Task: estimate the HISS result for P on the O site (PO) in monoclinic hafnium oxide (O site in a shell of 3 Hf, mean radius 2.08 Å, charge states +7 and +6 with net moments of 0 μB and 1 μB respectively) (remark: it has rearranged away from the named sites; one charge is never the lowest (negative U); an unsure charge correction; other motions may carry the capture; such barriers missed their lab check, and real ones can be far lower).
Answer: Marcus electron-capture barrier, q = +7 0.12 eV